amorphous SiO2 with a surface OH density of 4.1 nm⁻², C atom (in a molecule with no bond to the surface; bonded to 3 H and C; one of 2 alike) of intact adsorbed acetylacetone (enol), surface concentration Γ = 0.69 nm⁻²; PBEsol ΔSCF on r²SCAN+rVV10 geometries (remark: its lab check passed, but had no case like this; one small patch, and a learned potential made the glass; the surface is metastable, as it has a lower form); core-level C 1s binding energy (from the vacuum level of the adsorbate-free surface, calibrated to one measured line): 290.56 eV
hydroxylated m-HfO2(-111) with terminal and bridging OH coverages of 2.3 and 2.3 nm⁻², C atom (in C8H11O2Si; bonded to 2 C and Si) of the adsorbed product of the step O-H* + SiPh(OMe)3 → O-SiPh(OMe)2* + MeOH, surface concentration Γ = 0.76 nm⁻²; r²SCAN ΔSCF on r²SCAN+rVV10 geometries (remark: its lab check passed, but had no case like this; the product may have lower forms); core-level C 1s binding energy (from the vacuum level of the adsorbate-free surface, calibrated to one measured line): 288.68 eV
uncovered (0001) face of ruthenium, C atom (bonded to 2 C and S, and to Ru of the surface) of intact adsorbed PhSH, surface concentration Γ = 0.99 nm⁻²; RPBE ΔSCF on r²SCAN+rVV10 geometries (remark: its lab check passed, but had no case like this; at best metastable, as a reacted form is lower); core-level C 1s binding energy (from the Fermi level, calibrated to one measured line): 284.99 eV
uncovered (110) face of molybdenum, C atom (bonded to 3 H and N; one of 3 alike) of intact adsorbed NMe3, surface concentration Γ = 0.89 nm⁻²; r²SCAN ΔSCF on r²SCAN+rVV10 geometries (remark: its lab check passed, but had no case like this); core-level C 1s binding energy (from the Fermi level, calibrated to one measured line): 285.82 eV
bare RuAl(110), C atom (in C2H5N; bonded to 2 H and N, and to Ru of the surface) of reacted Ta(NMe2)5 (split into C8H24N4Ta (on Al and Ru), C2H5N (on Al and Ru) and H (on Ru)), coverage 1.00 per nm²; RPBE ΔSCF on r²SCAN+rVV10 geometries (remark: its lab check passed, but had no case like this; other products may be lower); core-level C 1s binding energy (from the Fermi level, calibrated to one measured line): 284.82 eV
clean m-ZrO2(-111), C atom (bonded to 3 H and Si; one of 3 alike) of intact adsorbed SiMe3(NMe2), surface concentration Γ = 0.75 nm⁻²; r²SCAN ΔSCF on r²SCAN+rVV10 geometries (remark: its lab check passed, but had no case like this); core-level C 1s binding energy (from the vacuum level of the adsorbate-free surface, calibrated to one measured line): 289.83 eV
uncovered (110) face of tungsten, C atom (in C2H5; bonded to 2 H and C, and to 3 W of the surface) of reacted ZnEt2 (split into C2H5Zn (on W) and C2H5 (on W)), surface concentration Γ = 0.88 nm⁻²; r²SCAN ΔSCF on r²SCAN+rVV10 geometries (remark: its lab check passed, but had no case like this; other products may be lower); core-level C 1s binding energy (from the Fermi level, calibrated to one measured line): 284.81 eV
uncovered (111) face of iridium, C atom (in CH3; bonded to 3 H, and to Ir of the surface; one of 2 alike) of reacted InMe3 (split into CH3In (on Ir) and 2 × CH3 (on Ir)), surface concentration Γ = 0.98 nm⁻²; r²SCAN ΔSCF on r²SCAN+rVV10 geometries (remark: its lab check passed, but had no case like this; other products may be lower); core-level C 1s binding energy (from the Fermi level, calibrated to one measured line): 282.73 eV
pristine CoSi2(111) terminated by a complete Si–Co–Si triple layer, C atom (bonded to H, 2 C and Mg; one of 3 alike) of intact adsorbed MgCp2, surface concentration Γ = 0.91 nm⁻²; RPBE ΔSCF on r²SCAN+rVV10 geometries (remark: its lab check passed, but had no case like this; partly dissociated, with a bond stretched by over 18%); core-level C 1s binding energy (from the Fermi level, calibrated to one measured line): 284.53 eV
gaseous (bis(trimethylsilyl)amido)diethylindium (InEt2(hmds)), C atom (bonded to 3 H and Si; C-Si 1.89 Å; one of 2 alike), free molecule; RPBE ΔSCF on r²SCAN+rVV10 geometries (remark: its lab check passed, but lacked some of these elements); core-level C 1s binding energy (from the vacuum level, calibrated to one measured line): 289.60 eV; core-level C 1s binding-energy shift (relative to C bonded to 4 H in gaseous CH4): -1.24 eV
bare TiN(100), C atom (bonded to 3 H and C) of intact adsorbed BuNH2, coverage 0.86 per nm²; r²SCAN ΔSCF on r²SCAN+rVV10 geometries (remark: its lab check passed, but had no case like this; the hole is probably overscreened in this small cell); core-level C 1s binding energy (from the Fermi level, calibrated to one measured line): 286.33 eV
bare a-InGaZnO4 surface, C atom (bonded to H and 2 C; one of 5 alike) of intact adsorbed aniline, surface concentration Γ = 0.86 nm⁻²; HSE06 ΔSCF on r²SCAN+rVV10 geometries (remark: its lab check passed, but had no case like this; one small patch, and a learned potential made the glass); core-level C 1s binding energy (from the vacuum level of the adsorbate-free surface, calibrated to one measured line): 290.95 eV